The reaction Si-H + HCl → Si-Cl + H2 of one molecule with one Si-H bond in Si46N32C26H28 model of a-SiCN:H at 21 at% H (at one 1.5 Å bond picked as typical, with the attacked Si bonded to H at 1.50, C at 1.78, C at 1.82 and C at 1.97 Å, and the leaving H to 1 Si, with the molecule beside it, before it reacts) was studied in r2SCAN+rVV10 (remark: the glass is a bond-switching model), where its Bader charge of the attacked Si equals 2.76 e, its Bader charge of the leaving H equals -0.67 e, its Bader charge of the molecule's Cl equals -0.38 e and its Bader charge of the transferred H equals 0.35 e.
Within r2SCAN+rVV10//rev-vdW-DF2, the surface step Si3H8* + Cl* → SiH3SiH2SiH2* + HCl* on the Si-terminated (112) surface of tetragonal WSi2 with 8.0 pre-adsorbed Cl per nm² (lateral cell area: 1.24 nm²) (remark: the same calculation in rev-vdW-DF2 missed its lab check on clean surfaces' barriers; the layer has a lower arrangement that the search missed; the barrier may be too high, as the path starts above the reactants' lowest state; the surface itself rearranges; the layer rearranges into a higher form than its reference, and a lower one may exist; may include a further rebuilding of the surface) is found to have an energy of the transition state less that on the clean surface, both relative to the gas of 1.57 eV.
Within r2SCAN ΔSCF on r2SCAN+rVV10 geometries, an In atom (in ClHInO; bonded to O and Cl, and to 3 O of the surface) of the adsorbed product of the step O-InCl2* + H2O → O-InCl(OH)* + HCl (earlier: InCl3 monomer binds at O-H and loses Cl as HCl) on amorphous InGaZnO4 surface at a coverage of 6.9 OH per nm² (surface concentration Γ = 0.86 nm⁻²) (remark: its lab check passed, but had no case like this; one small patch, and a learned potential made the glass; the surface is metastable, as it has a lower form; its calibration, in a metal, may not carry over; the product may have lower forms) is found to have a core-level In 3d5/2 binding energy (from the vacuum level of the adsorbate-free surface, calibrated to one measured line) of 449.90 eV.
Within rev-vdW-DF2//r2SCAN+rVV10, the reaction O-Ga(NMe2)2* + H2O → O-Ga(NMe2)(OH)* + HNMe2 (co-reactant's ligand exchange; following O-H* + Ga(NMe2)3 → O-Ga(NMe2)2* + HNMe2; the grafted Ga is bonded to one O and one OH of the surface) on α-cristobalite SiO2(101) with 4.9 single silanols per nm² (1.63 nm² cell) (remark: not checked against measurements) is found to have an adsorption energy before reaction (negative if bound) of -0.89 eV, a reaction energy (from the separated reactants to the separated products) of -0.12 eV, a reaction energy (from the separated reactants to the separated products, at the best site found) of -0.19 eV, a reaction energy (from the separated reactants to the adsorbed products, before desorption) of -1.28 eV and a desorption energy of the gaseous product of 1.16 eV.